## BeMnO₂ in I4̄2d, tetragonal, temperature: 300
r²SCAN+U results
r2SCAN+U BTE 4ph share of heat-carrying phonon scattering at room temperature: 5.6 %
thermal-conductivity-weighted median phonon mean free path Λ50 at room temperature (Boltzmann transport, r2SCAN with Hubbard U): 100.7 nm

## V2S5 in Fdd2
r2SCAN results
bulk modulus: 7 GPa

## Sr₂Te₇O₁₆ in P1, triclinic
r2SCAN results
G-modulus: 12 GPa
elastic modulus: 31 GPa

## HgAs₂ in P3̄m1, trigonal
r2SCAN results
D_calc: 6.83 g/cm^3
crystal binding energy relative to isolated atoms: 2.06 eV atom⁻¹

## (210)-oriented CaCu₂Ga surface in Pna2₁, orthorhombic
r2SCAN results
E_vac − EF: 3.41 eV

## SrPtH₃ in C2/c, monoclinic
r²SCAN+rVV10 results
heat of formation: -0.66 eV atom⁻¹

## Hf2O3Se in P21, gap: HSE06, wavelength: 589, thickness: 500
r²SCAN+rVV10 with independent particles and HSE06's gap results
spread in the absorption edge across light polarizations: 0.35 eV
optical absorption coefficient α at 589 nm: 0.00 per μm
theoretical maximum solar cell efficiency for a film 500 nm thick: 0.1 %
high-frequency dielectric constant ε∞ in the independent-particle approximation: 5.67
Abbe value: 21.2

## (010)-oriented ZnSnO₂ surface in Pca2₁, orthorhombic
r²SCAN+rVV10 results
valence band maximum below the vacuum level: 5.64 eV

## Li₁₉Cu₂Zn₃Si₈ in P4̄, tetragonal
r2SCAN results
variation of reflectance R with polarisation at 633 nm: 1 points
⟨ε2^inter⟩ (λ = 800–2500 nm): 9.6
average C_abs/V of a small sphere in water (λ = 700–1350 nm): 24.6 μm² per μm³
average C_abs/V of a small sphere in water (λ = 400–700 nm): 6.7 μm² per μm³

## Ba₃LaAlGeO₈ in Pc, monoclinic, temperature: 300
r2SCAN results
r2SCAN BTE lattice thermal conductivity along c at room temperature: 1.28 W/mK

## ScTi₄Ni₄CuGe₅ in R3m, rhombohedral, temperature: 300
Boltzmann equation in r²SCAN results
r²SCAN-calculated mean κph at room temperature: 15.0 W/mK
lattice thermal conductivity along the least conductive direction at room temperature (BTE, r2SCAN): 11.32 W/mK
max/min LTC anisotropy at room temperature (DFT-r2SCAN + BTE): 1.49
average frequency-normalised phonon linewidth at room temperature (Boltzmann transport, r2SCAN): 0.37 %
wave-like tunneling fraction of the lattice thermal conductivity at room temperature from the Boltzmann transport equation with r2SCAN: 1.51 %

## rock-salt SrPo, temperature: 300, bands: hse06, carriers: electrons, doping: 19
r²SCAN's bands fitted to HSE06's (with spin-orbit coupling) results
bandgap of the input band structure (HSE06 with SOC): 1.37 eV